Calculated properties

Sr2AsBr [R-3m]
functional: PBE0
calculated band gap: 2.71 eV

Ag4PdSr [P-6m2], under biaxial strain of -3% in the (10-10) plane
functional: r2SCAN meta-GGA
calculated band gap: 0.00 eV

Cu3Mo [P6_3/mmc]
functional: HSE06 hybrid DFT
calculated band gap: 0.00 eV

BaCa3O4 [Cmmm]
functional: rev-vdW-DF2
calculated band gap: 2.73 eV

ZnC4H4S4 [C2]
functional: DFT (PBEsol)
calculated band gap: 2.20 eV

ZrLiRbF6 [P312]
functional: LAK
calculated band gap: 7.65 eV

ordered Cd0.75Hg0.25S0.5Te0.5 [R3m]
functional: HSE12
calculated band gap: 0.75 eV

Co3Ru3TiTa [P4mm]
functional: DFT (PBEsol)
calculated band gap: 0.00 eV